First-principles data

formula; system; functional; remark; (+1/0) charge transition level above the VBM of Si0.75Ge0.25 [eV]; (0/-1) charge transition level above the VBM of Si0.75Ge0.25 [eV]
H interstitial at the SiO2/Si0.75Ge0.25(110) interface (Si0.75Ge0.25 strained to Si); 4.3 Å into the amorphous SiO2 from interface 1, bonded to 1 Si at charge +1, bonded to 1 Si at charge -1; TASK; "one site in one model; one charge is only metastable; its rebonding leaves an atom further out short of a bond; the same calculation in HSE06 missed its lab check"; 1.61; -1.08